First-principles data

Task: estimate the r²SCAN+D3(BJ) result for ScICl (P1, No. 1) (-1.5% equibiaxial strain in (001)).
Answer: E_strained − E_unstrained 3.621 meV per atom and mean biaxial stress (tension positive) -1.196 GPa

Q: What does optB86b-vdW give for Ti2Ni4ZnAl (P-3m1) (-2.4% uniaxial strain along [1-100])?
A: The density of states within about 0.2 eV of the Fermi energy is 0.789 states/eV per atom.

Task: estimate the LMBJ result for SnMnO₄ (P2₁/c, No. 14).
Answer: largest atomic spin magnetic moment 2.548 μ_B

Q: What does PBEsol give for Ce₂O₂Cl₅ (Cmmm, No. 65) (-1.5% equibiaxial strain in (010)) (remark: doubtful)?
A: The density of states within about 0.2 eV of the Fermi energy is 0.629 states/eV per atom.

Q: What does MACE-MPA-0 (machine-learned potential) give for RhIn₃ (Cmcm, No. 63)?
A: The bulk elastic modulus is 74 GPa.

Task: estimate the PBEsol result for La₈Sb₃As₂S₃ (C2/m, No. 12) (uniaxially strained by +1% along [001], zero transverse strain).
Answer: density of states within about 0.4 eV of the Fermi energy 0.386 states/eV per atom, E_strained − E_unstrained 1.042 meV per atom and uniaxial stress (tension positive) 1.149 GPa

Q: What does r²SCAN give for In₂AlAs₃ (I4/mmm, No. 139) (at the lattice parameters of In₂GaAs₃)?
A: The density of states within about 0.2 eV of the Fermi energy is 0.478 states/eV per atom.

Task: estimate the HSE06 result for Ti₅NbCu₆ (Immm, No. 71) (at the lattice parameters of Ti₅NbIr₆).
Answer: theoretical electronic band gap 0.00 eV

Q: What does vdW-DF2 give for TiIr2Ge (Fm-3m)?
A: The formation energy is -0.31 eV atom⁻¹.

Q: What does WC give for Hf₂ZrVO₈ (P4̄2m, No. 111)?
A: The density of states within about 0.4 eV of the Fermi energy is 0.216 states/eV per atom, the spin polarization near EF is 99.91 % and the largest atomic spin magnetic moment is 0.944 μ_B.

Q: What does PBEsol give for MgB₂O₄ (magnesium metaborate) (I4/m, No. 87)?
A: The polycrystalline shear modulus in the Voigt-Reuss-Hill approximation is 58.35 GPa, the aggregate Young's modulus Y (VRH) is 131.6 GPa, the elastic constant C11 is 139.2 GPa, the elastic constant C12 is -42.64 GPa and the elastic constant C13 is 6.98 GPa.

Task: estimate the PBEsol result for KInBiH (P3m1, No. 156).
Answer: mean atomic volume 28.2 A^3/atom

Q: What does r²SCAN+D3(BJ) give for C₄H₃BrN₂ (P2₁/c, No. 14) (at 6 GPa)?
A: The longest N–neighbour distance in the first coordination sphere is 1.331 Å and the (V − V0)/V0 is -20.65 %.

Task: estimate the LDA result for ZnSnO3 (R32).
Answer: electron effective mass 0.19 m_0

Q: What does AM05 give for Sc₇Ni₂Te₂ (Imm2, No. 44) (remark: doubtful: it includes the strain energy of another functional's geometry)?
A: The formation energy is -0.64 eV atom⁻¹.

Q: What does revTPSS give for InGa₄N₂As₃ (R3m, No. 160) (remark: doubtful: it includes the strain energy of another functional's geometry)?
A: The formation energy is 0.03 eV atom⁻¹.

Q: What does PBEsol+DMFT give for CsMnBr₃ (cesium manganese bromide) (P6₃/mmc, No. 194) (remark: not the ground state)?
A: The largest long-lived d-shell local moment in the paramagnetic state is 4.846 μ_B and the largest unscreened (instantaneous) d-shell local moment is 4.861 μ_B.

Task: estimate the OFR2 result for Mg₂PdAl (P6₃/mmc, No. 194).
Answer: density of states within about 0.2 eV of the Fermi energy 0.304 states/eV per atom

Q: What does MACE-MPA-0 (machine-learned potential) give for Mn₂Co₃Pt₄Ni₃ (P2/m, No. 10) (remark: without LO-TO splitting)?
A: The highest-frequency Γ mode without LO–TO splitting is 242 cm-1.

Q: What does PET-OMat-S (machine-learned potential) give for MgCoZn₂O₆ (R3, No. 146) (at 5 GPa)?
A: The mean atomic volume is 9.8 A^3/atom.

Task: estimate the MACE-MPA-0 (machine-learned potential) result for Pb₂SnHf₃O₉ (P4/mmm, No. 123) (remark: without LO-TO splitting).
Answer: highest-frequency Γ mode without LO–TO splitting 746 cm-1

Task: estimate the PBEsol+SOC result for Co2NiAl2 (R3m).
Answer: total magnetic moment per atom 0.40 Bohr magnetons per atom

Q: What does r²SCAN+SOC give for Ta₂Sn (I4/mmm, No. 139)?
A: The mean atomic volume is 18.9 A^3/atom.

Q: What does PBEsol+SOC give for LaNi₂Ga (P6₃/mmc, No. 194)?
A: The density of states within about 0.2 eV of the Fermi energy is 0.736 states/eV per atom.